monoclinic Ba11Sr3 intermetallic (space group C2/m), La-for-Sr substitution (12-fold site), substitution level 1/6 | r²SCAN | mean density of states in a window of roughly ±0.4 eV centred on E_F 1.743 states/eV per atom
UFe8Al4 (space group C2/m) | DFT-LDA (remark: doubtful) | mean density of states in a window of roughly ±0.4 eV centred on E_F 1.219 states/eV per atom | degree of spin polarisation around E_F -16.17 % | largest atomic spin magnetic moment 1.613 Bohr magnetons